Computed values

rev-vdW-DF2 gives SiCl$_{2}$CH$_{3}$/HfSi(210) (Si termination, lattice parameters b < c < a) a shortest Si-Hf distance (adsorbate Si, surface Hf) of 2.63 Å, a shortest Cl-Hf distance (adsorbate Cl, surface Hf) of 2.62 Å, a d_C–H of the adsorbed species of 1.10 Å, a d_C–Si of the adsorbed species of 1.88 Å and a largest Si-Cl bond length inside the adsorbate of 2.32 Å.